Computed values

Within r2SCAN on HSE06 geometries, N on O's site in rutile GeO2 (P42/mnm) (charge +2, spin 1/2, about C1 symmetry, nucleus: Ge with 5 O at 1.76 to 2.18 Å and 1 N at 1.86 Å, 1.86 Å from the atom with the most spin) (remark: this charge is never the stable one; the sign means little, as η is near 1) is found to have an e²qQ/h of ⁷³Ge of 32.2 MHz.